Calculated properties

At the GLLB-SC level, beta-quartz germanium(IV) oxide (remark: doubtful) shows a hole mass (harmonic mean over directions) of 4.146 m_e.

According to PBE0, CuSc3Se7Si (space group P63) has a computed smallest direct gap of 2.956 eV.

At the hybrid DFT (HSE06) level, Cu4Fe3 (space group R3) ((10-10) biaxial strain, ε = +1.5%) shows a computed band gap of 0.00 eV.

At the DFT (PBEsol) level, Ca4RhGa3 (space group Pmm2) shows a volume of 24.6 Å³/atom.

At the hybrid DFT (HSE06) level, CdSe5Sn4 (space group I4/mmm) (remark: doubtful) shows a computed smallest direct gap of 0.610 eV.

At the LAK level, Ge6Hf4Pd7 (space group Im-3m) (2.5 GPa) shows a density of states within about 0.4 eV of the Fermi level of 0.612 states/eV per atom.

According to DFT (PBEsol), TiIn2AlO6 (space group R3) (-2% biaxial strain in the (0001) plane) has a net moment of 0.07 μB/atom.

According to optB86b-vdW, NbS3SeW (space group P3m1) has a computed band gap of 0.00 eV.

At the PET-OMat-S (machine-learned potential) level, TiMo4Ge3 (space group I4/mmm) shows a lowest optical phonon at the zone centre (negative if imaginary) of 23.75 cm⁻¹.

At the hybrid DFT (HSE06) level, AuBa2O6Y (space group P4/mmm) (P4/mmm-type order, 67% pairs of dissimilar atoms) shows a computed band gap of 0.00 eV.

According to DFT (PBEsol), bismuth manganese trioxide (BiMnO3) (space group R3m) has an energy of formation of -1.48 eV/atom.

At the MACE-MPA-0 (machine-learned potential) level, Al7Ba2Ir2Tl (space group P2/m) shows a shear modulus (Hill average) of 29.31 GPa, a Young's modulus (Hill average) of 75.71 GPa, a Poisson's ratio (Hill average) of 0.292, a longitudinal speed of sound in a polycrystal of 3.957 km/s, a transverse speed of sound in a polycrystal of 2.146 km/s and an elastic Debye temperature of 251.1 K.

According to DFT (PBEsol), Co2Hf3Ru2Si5 (space group Pmm2) (cell parameters taken from Hf3Co2Ni2Si5) has a density of states within about 0.4 eV of the Fermi level of 0.469 states/eV per atom.

According to DFT (PBEsol), Al6Fe5 (space group Immm) ((010) biaxial strain, ε = -1%) has a longest distance from Al to its first shell of neighbours of 3.217 Å and a strain normal to the (010) plane of 1.028 %.

At the optPBE-vdW level, CoFeNi2 (space group I4/mmm) ((001) biaxial strain, ε = -2.4%) shows a density of states within about 0.2 eV of the Fermi level of 0.607 states/eV per atom, a mean Fermi velocity of 3.660 10⁵ m/s, a spin polarisation near the Fermi level of -44.36 %, a largest spin moment on one atom of 2.682 μB, an energy relative to the unstrained cell of 13.92 meV/atom and a mean in-plane stress, positive in tension of -8.599 GPa.

At the DFT (PBEsol) level, Cu2Mg3PtY3 (space group P-62m) (4 GPa) shows a volume of 19.8 Å³/atom.

At the DFT (PBEsol) level, BaO6PbZr2 (space group Amm2) shows a volume of 14.5 Å³/atom.

At the DFT (r2SCAN) level, Pb2S2SnTe (space group P-3m1) shows a volume of 28.4 Å³/atom.

At the DFT (PBEsol) level, FePt2Pd (space group Pmmm) shows a volume of 14.1 Å³/atom.

At the PET-MAD-S 1.6 (machine-learned potential) level, V3Mo4 (space group I4/mmm) shows a volume of 14.6 Å³/atom.

At the GAM level, MoNiO3 (space group R-3) (remark: doubtful: it includes the strain energy of another functional's geometry) shows an energy of formation of -0.94 eV/atom.

At the DFT (r2SCAN) level, AlSr6Zn (space group Fmmm) shows a lattice constant a of 8.072 Å, a lattice constant b of 8.074 Å, a lattice constant c of 20.97 Å, a density of 3.005 g/cm³ and a mean distance to the nearest neighbour of 3.571 Å.

At the vdW-DF3-opt2 level, LiRuSe3 (space group R-3) shows a density of states within about 0.2 eV of the Fermi level of 0.811 states/eV per atom.

At the hybrid DFT (HSE06) level, Cs3GaO6Tl2 (space group C2/m) shows a lattice constant a of 5.918 Å, a lattice constant b of 10.27 Å, a lattice constant c of 6.945 Å, a density of 7.981 g/cm³, a mean distance to the nearest neighbour of 2.348 Å and a β of the conventional cell of 106.4 °.